Computed values

[MGGAC] 1T-vanadium(IV) selenide (P3̄m1), -1% uniaxial strain along [0001]: net magnetic moment μ = 0.35 μB per atom
[WC] MnCoPtNi (Pmmm), -1.5% biaxial strain in the (001) plane: net magnetic moment μ = 1.33 μB per atom
[HSEsol] NiSnF₆ (R3̄), at 10 GPa: net magnetic moment μ = 0.25 μB per atom
[PBEsol+SOC] Li₃RhO₄ (Cmmm), -2% biaxial strain in the (010) plane: net magnetic moment μ = 0.00 μB per atom
[TM] MnZn₂CoSe₄ (P4̄2m): net magnetic moment μ = 1.00 μB per atom
[HSE] MnCo₂S₄ (P1̄) (remark: not the ground state): net magnetic moment μ = 0.00 μB per atom
[GGA-PBEsol] Co₇Al (Fm3̄m), +0.75% uniaxial strain along [001]: net magnetic moment μ = 1.20 μB per atom
[LDA (VWN)] Ti₆CoCuRh₄ (I4/mmm) (remark: doubtful): net magnetic moment μ = 0.05 μB per atom
[DD-RSH-CAM] CdI2-type vanadium(II) iodide (P3̄m1), -1.5% uniaxial strain along [1-100]: net magnetic moment μ = 1.00 μB per atom
[optB86b-vdW] Cd₂MnCl₆ (P3̄1m): net magnetic moment μ = 0.56 μB per atom
[LDA] MnPd₇ (Fm3̄m) (remark: not the ground state): net magnetic moment μ = 0.67 μB per atom
[HSE12s] Fe₃Al (triiron aluminide) (Fm3̄m), -1% biaxial strain in the (001) plane (remark: doubtful: the cells may be in different spin or electronic states, so their differences needn't come from the stated change): net magnetic moment μ = 2.26 μB per atom; vs measured: unstrained Fe3Al (Fm-3m): saturation moment per atom 1.3 μB